## hydrogen interstitial defect in a-In-Ta-O, In/Ta = 5/1, charge -1, as a hydroxyl whose O is bonded to In at 2.07 Å, In at 2.28 Å, In at 2.35 Å, with the next O 1.47 Å from H
r²SCAN results
remark: a learned potential made the glass; this method's wavenumbers just missed their lab check
harmonic O-H stretch wavenumber: 2496 cm-1
O-H bond length: 1.027 Å
Bader charge of H: 0.62 e

## Ir(acac)(CO)2* → Ir(CH3C(O)CC(CH3)O)(CO)2* + H* on Ir(211) with 7.7 preadsorbed CO per nm², 1.82 nm² cell, acac: acetylacetonate
RPBE//rev-vdW-DF2 results
remark: an adsorbed state may be short-lived; it may split as it lands; the barrier may be far too high, as the path may not begin at the reactant's lowest pose; the reactant is unbound in this method, so this means little
activation barrier from the adsorbed reactant: 0.67 eV

## a-InGaZnO (In:Ga:Zn = 1:4:1), O atom (bonded to 1 In and 2 Ga at 1.82 to 2.14 Å), defect-free, quenched sample 6
r2SCAN with semicore states results
remark: such values missed their lab check; a learned potential made the glass
quadrupole coupling C_Q of ¹⁷O: 6.12 MHz

## HF-induced Si–Si bond scission in the silicon model cluster SiF3–SiH2SiH3 in the aqueous phase, 3 further explicit waters, etchant at 1 mol/L, associative path
ωB97M-V/C-PCM//B3LYP-D4 results
remark: this method missed its lab check; B3LYP-D4 and ωB97M-V disagree, so the saddle may be misplaced
Gibbs energy barrier at 25 °C (largest rise from the reactants or any minimum reached first): 104.2 kJ/mol
log10 of the Eyring rate per bond in s⁻¹ (25 °C, 1 mol/L of etchant): -5.5

## clean Si(100) surface with the p(2×2) buckled-dimer reconstruction, one impact of a neutral 5 eV F atom, incident along the normal, aimed at a point 0.1 Å from the highest Si atom, on a line that passes 0.10 Å from Si at the top and 1.82 Å from Si 1.4 Å below the top, slab at 0 K
r2SCAN molecular dynamics results
remark: one trajectory, not a mean
greatest depth of the F (below the host's highest atom, negative above it): 0.33 Å
closest approach of the projectile to any Si atom: 1.19 Å

## hydroxylated hexagonal La2O3(0001), with 10.0 OH per nm², surface O atom (bonded to 3 La, and to Al of the adsorbate; 0.8 Å below the adsorbate-free surface's top heavy atom) beside the adsorbed product of the step O-AlEt2* + H2O → O-AlEt(OH)* + C2H6 (earlier: AlEt3 monomer binds at O-H and loses Et as C2H6), coverage 0.83 per nm²
PBEsol ΔSCF on r2SCAN+rVV10 geometries results
remark: its lab check passed, but had no case like this; one of several forms of this termination; the surface is metastable, as it has a lower form; the product may have lower forms; a little less sure, as it converged slowly
core-level O 1s binding energy (from the vacuum level of the adsorbate-free surface, calibrated to one measured line): 533.04 eV

## GaN:Sn (P63mc, [Sn] = 1.2×10²¹ cm⁻³, 2.78% of N sites), periodic array of neutral dopants, at the undoped r2SCAN lattice, no spin-orbit coupling
HSE06 on r2SCAN geometries results
remark: not checked against measurements
calculated mean energy of the lowest majority-spin impurity band in the gap (above the valence band edge): 1.15 eV
calculated bottom of the lowest majority-spin impurity band in the gap (above the valence band edge): 1.09 eV
calculated top of the lowest majority-spin impurity band in the gap (above the valence band edge): 1.38 eV
filling of the lowest majority-spin impurity band in the gap: 100 %
share on Sn of the lowest majority-spin impurity band in the gap: 37 %
share on Sn's neighbors of the lowest majority-spin impurity band in the gap: 26 %

## gaseous SeCl2, name: selenium dichloride
binary-encounter-Bethe (BEB) theory on G0W0 levels//ωB97X-D3(BJ) results
remark: not checked against measurements
electron-impact ionization rate coefficient (Maxwellian electrons, kT = 2 eV): 3.4e-16 m³/s
electron-impact ionization rate coefficient (Maxwellian electrons, kT = 3 eV): 2.7e-15 m³/s
electron-impact ionization rate coefficient (Maxwellian electrons, kT = 5 eV): 1.7e-14 m³/s
electron-impact ionization rate coefficient (Maxwellian electrons, kT = 10 eV): 8.4e-14 m³/s

## 4H-SiC [P63mc], interstitial Al, 4H polytype, charge +1, no free-carrier scattering, 1e20 defects/cm³, averaged over directions
HSE06 (partly with r2SCAN force constants) + T-matrix and Boltzmann transport results
remark: the same calculation in r2SCAN missed its lab check on dopants that give free carriers; the defect's scattering is probably a little low; from a small supercell, whose images affect the defect strongly
lattice thermal conductivity at 300 K (with only the defect's force-constant change, as if it had no mass): 236 W/(m K)

## clean Ge(100)-p(2×2) surface with asymmetric dimers, surface Ge atom (bonded to 3 Ge, and to Cl of the adsorbate; 0.6 Å below the adsorbate-free surface's top heavy atom; one of 3 alike) beside reacted GeCl4 (split into Cl2Ge (on Ge) and 2 × Cl (on Ge)), coverage 0.78 per nm²
HSE06 ΔSCF on r2SCAN+rVV10 geometries results
remark: its lab check passed, but had no case like this; a 3p hole stands in for the 3d one; other products may be lower
core-level Ge 3d5/2 binding energy (from the vacuum level of the adsorbate-free surface, calibrated to one measured line): 34.41 eV
core-level Ge 3d5/2 binding-energy shift (relative to the substrate's own line): 0.59 eV

## β-Si3N4(0001) slab terminated by 6.0 NH2 and 6.0 NH per square nanometer of surface, N atom (in Cl4H3N2Si2; bonded to 2 H and N; donating an H bond to N) of the adsorbed product of the step N-Si(SiCl3)Cl2* + N2H4 → N-Si(SiCl3)Cl(NHNH2)* + HCl (earlier: Si2Cl6 binds at N-H and loses Cl as HCl; SiCl3 = trichlorosilyl), coverage 0.67 per nm²
HSE06 ΔSCF on r2SCAN+rVV10 geometries results
remark: not checked against measurements; the product may have lower forms
core-level N 1s binding-energy shift (relative to N bonded to 2 H and N in gaseous N2H4): -1.67 eV

## Mo3Si [Pm-3n, No. 223], tungsten-for-molybdenum substitution (W_Mo), rich limits set by the pure elements or spontaneous vacancies, ignoring other compounds
r²SCAN results
remark: not checked against measurements
solution energy (Mo-rich, W from bulk W): 0.36 eV
solution energy (Si-rich, W from bulk W): -0.08 eV

## Ti5Si3 [P6_3/mcm, No. 193], hafnium-for-silicon substitution (Hf_Si), rich limits set by the pure elements or spontaneous vacancies, ignoring other compounds
optB86b-vdW on r2SCAN geometries results
remark: not checked against measurements
solution energy (Ti-rich, Hf from bulk Hf): 1.77 eV
solution energy (Si-rich, Hf from bulk Hf): 3.84 eV

## amorphous In-Ga-Zn oxide (In:Ga:Zn = 1:2:1), O atom (neighbours Ga at 1.86 Å (which has 5 O), Ga at 1.90 Å (4 O), Zn at 2.03 Å (5 O); 2.73 Å from the defect) at interstitial H (charge -1; as H on metal; nearest metals Ga at 1.6 Å, Ga at 1.8 Å, Ga at 2.8 Å, In at 3.0 Å and Ga at 3.2 Å)
r²SCAN results
remark: not checked against measurements; a learned potential made the glass; usually not the lowest form at this charge; without the cell's charged background, about 0.2 eV higher per unit of positive charge; with the core hole its sign may differ
initial-state O 1s binding-energy shift (relative to its element's mean in the defect-free film): -0.57 eV
initial-state O 1s binding-energy shift (relative to the same atom without the defect): -0.40 eV

## short-circuited TiN(111)/Pca2_1-Hf0.5Zr0.5O2(001)/TiN(111) heterostructure with each electrode terminated by its Ti plane, 8 cation planes thick, ordered alloy, rock-salt TiN strained to fit the film, single domain, polarization counted from cubic fluorite, with Sn in place of all the outermost cations at its top interface, polarized away from the top interface
r2SCAN+rVV10 results
remark: the same calculation in HSE06 missed its lab check; an interface reacted; the film became distorted at an interface
electron barrier (interface that the polarization points away from): 2.59 eV
electron barrier (interface that the polarization points toward): 0.65 eV
hole barrier (interface that the polarization points away from): 2.00 eV
hole barrier (interface that the polarization points toward): 3.94 eV

## zinc blende Al0.67Sc0.33N co-doped with 4.17% Mg and 4.17% Ti on the cation sites, stress-free, one quasi-random Al28Sc16Ti2Mg2N48 cell
LDA results
remark: not checked against measurements
lattice constant a: 4.516 Å

## clean (11-20) face of AlN, reaction Mg(C5H5)2(g) → MgC5H5* + C5H5* (dissociative adsorption; MgC5H5 goes to the N atom and C5H5 to the Al atom) at two top atoms that face each other across a trough (bare Al and bare N), 1.07 nm² cell
ωB97M-V//r2SCAN+rVV10 results
remark: not checked against measurements; crowded by its periodic images
adsorption energy before reaction (negative if bound): -2.03 eV

## H–I bond scission of HI* to H* + I* over the Al termination of Ni2Al3(10-11)
RPBE//rev-vdW-DF2 results
remark: not checked against measurements
reaction energy (each species adsorbed separately): -2.21 eV

## a-InGaZnO (In:Ga:Zn = 4:2:3), O atom (of a hydroxyl; neighbours In at 2.13 Å (which has 5 O), Zn at 2.16 Å (4 O), In at 2.22 Å (5 O); H at 0.976 Å; 0.98 Å from the defect) at interstitial H (charge +1; as a hydroxyl; nearest metals In at 2.6 Å, In at 2.7 Å, Zn at 2.9 Å, In at 3.2 Å and In at 3.3 Å), 1 eV broadening, energy scale calibrated to ZnO's measured peak
r2SCAN with a full core hole results
remark: not checked against measurements; a learned potential made the glass
peak cross-section of the O K-edge absorption (1st of 3 peaks): 1.03 Mb
peak cross-section of the O K-edge absorption (2nd of 3 peaks): 1.27 Mb
peak cross-section of the O K-edge absorption (3rd of 3 peaks): 0.55 Mb

## a Ge dangling bond (backed by two Ge and one O) near the interface of SiO2 on Ge(001), 0.6 Å into the Ge from interface 1, total charge 0, reaction: Ge• + HCl → Ge-Cl + H
r2SCAN+rVV10 results
remark: one path at one site in one model; the released atom ends up bonded, not free; an end point may not be fully relaxed; may include a change elsewhere in the stack; the path dips below its start; not checked against measurements
reaction energy (final less initial state): 0.61 eV

## one adsorbed Mn atom on an W(211) substrate
transition-state theory on RPBE with PBEsol's prefactor results
remark: the same calculation in r2SCAN+rVV10 missed its lab check on barriers; the prefactor is assumed, and may be tenfold off
rate per path of exchange with a surface atom (25 °C): 1.2e-21 s⁻¹
rate per path of exchange with a surface atom (100 °C): 6.3e-15 s⁻¹
rate per path of exchange with a surface atom (250 °C): 2.9e-07 s⁻¹
rate per path of exchange with a surface atom (400 °C): 0.0052 s⁻¹

## interstitial O near the interface of amorphous HfO2 on amorphous InGaZn4O7, 0.1 Å into the amorphous InGaZn4O7 from interface 2, bonded to 2 O at charge +2, bonded to 1 Ga + 1 Hf + 1 Zn at charge -2
HISS results
remark: one site in one model; shallow levels aren't counted
stable charge with the Fermi level at the VBM of amorphous InGaZn4O7: 2 e
stable charge with the Fermi level at the CBM of amorphous InGaZn4O7: -2 e

## amorphous Al2O3 on amorphous SiO2, O atom (bonded to 3 Al at 1.73 to 1.88 Å; 3.7 Å from the defect's centre; 5.4 Å into the amorphous Al2O3 from the other interface) at an O vacancy (charge 0; 4.4 Å into the amorphous Al2O3 from the interface) in a stack
HSE06 ΔSCF results
remark: atoms' shifts narrowly missed their lab check; one small model of the interface; includes a wider rearrangement of the stack; atoms move off their sites
core-level O 1s binding-energy shift (relative to the same atom without the defect): 0.78 eV

## a-InGaZnO (In:Ga:Zn = 1:1:2), O atom (neighbours In at 2.04 Å (which has 5 O), In at 2.12 Å (6 O), In at 2.23 Å (6 O), Zn at 2.25 Å (5 O); 3.05 Å from the defect) at an O vacancy (charge +2; the missing O was bonded to 2 In, 1 Ga and 1 Zn; nearest metals In at 2.3 Å, Zn at 2.5 Å, Ga at 2.8 Å, In at 2.8 Å and Ga at 3.0 Å), 1 eV broadening, energy scale calibrated to ZnO's measured peak
r2SCAN with a full core hole results
remark: such values missed their lab check; a learned potential made the glass
onset of the O K-edge absorption (where the cross-section reaches 0.25 Mb): 531.12 eV
centroid of the O K-edge absorption (over 528 to 548 eV): 538.23 eV
peak energy of the O K-edge absorption (1st of 2 peaks): 534.1 eV
peak energy of the O K-edge absorption (2nd of 2 peaks): 537.9 eV